formula  space group  method  average distance from the Zn site to the atoms in its nearest-neighbour shell [Å]
LiZn₂O₃  C2/c, No. 15  GGA-PBEsol  2.064